{"formula": "the product complex of the gas-phase ligand exchange MoF5 + AlH(CH3)2 → MoHF4 + Al(CH3)2F", "case": "doublet", "xc": "ωB97M-V//ωB97X-D3(BJ) (ωB97X-V for some structures)", "remark": "not checked against measurements", "298 K enthalpy referenced to the isolated reactants [kJ mol⁻¹]": -236.8}
{"formula": "ruthenium (0001) bearing a complete H adlayer in the fcc positions", "case": "C atom (bonded to 2 H and C, and to 2 Ru of the surface) of intact adsorbed C2H2, coverage 0.99 per nm²", "xc": "r2SCAN ΔSCF on r2SCAN+rVV10 geometries", "remark": "at best metastable, as a reacted form is lower; a bond of the surface opens", "C 1s binding energy (referenced to the Fermi level, calibrated to one measured line) [eV]": 283.94}